Computed values

* La3CuO5 (R3m): r²SCAN calculated density 5.95 g/cc, E_compound − E_competing phases 47 meV atom⁻¹, cohesive energy 6.44 eV atom⁻¹
* SnPd2S12 (P1): r²SCAN+rVV10 calculated density 3.37 g/cc, E_compound − E_competing phases 49 meV atom⁻¹, cohesive energy 3.48 eV atom⁻¹
* ScSi2O6 (P-1): r²SCAN calculated density 2.99 g/cc, E_compound − E_competing phases 41 meV atom⁻¹, cohesive energy 6.45 eV atom⁻¹
* Al20Fe18Si (P2/m): r²SCAN calculated density 5.10 g/cc, cohesive energy 4.32 eV atom⁻¹, density of states at the Fermi energy 0.45 per eV per atom
* silver metaborate (I-4m2): r²SCAN calculated density 6.40 g/cc, E_compound − E_competing phases 217 meV atom⁻¹, cohesive energy 5.15 eV atom⁻¹
* Nb2RuBa2KO9 (P-3m1): r²SCAN calculated density 6.28 g/cc, E_compound − E_competing phases 2 meV atom⁻¹, cohesive energy 6.04 eV atom⁻¹, density of states at the Fermi energy 0.18 per eV per atom
* PdCu2Sb2 (P21/c): r²SCAN+rVV10 calculated density 8.98 g/cc, E_compound − E_competing phases 126 meV atom⁻¹, cohesive energy 3.75 eV atom⁻¹, density of states at the Fermi energy 0.32 per eV per atom
* Cr5B (Cmcm): r²SCAN calculated density 6.64 g/cc, E_compound − E_competing phases 34 meV atom⁻¹, cohesive energy 4.04 eV atom⁻¹, density of states at the Fermi energy 0.29 per eV per atom
* Ti2NbAl (Cmcm): r²SCAN calculated density 5.34 g/cc, E_compound − E_competing phases -11 meV atom⁻¹, cohesive energy 5.15 eV atom⁻¹, density of states at the Fermi energy 0.70 per eV per atom
* Ti2PN (P6_3/mmc): r²SCAN+rVV10 calculated density 4.83 g/cc, E_compound − E_competing phases 123 meV atom⁻¹, cohesive energy 6.10 eV atom⁻¹, density of states at the Fermi energy 0.31 per eV per atom
* Ga3Ca3As4 (P2/m): r²SCAN calculated density 4.38 g/cc, E_compound − E_competing phases 21 meV atom⁻¹, cohesive energy 3.56 eV atom⁻¹
* potassium oxide (Pnma): r²SCAN calculated density 2.64 g/cc, E_compound − E_competing phases 28 meV atom⁻¹, cohesive energy 2.65 eV atom⁻¹ [expt.: K2O (CaF2 type, Fm-3m): density 2.32 g/cm³; K2O (antifluorite, Fm-3m): cohesive energy 189.2 kcal/mol]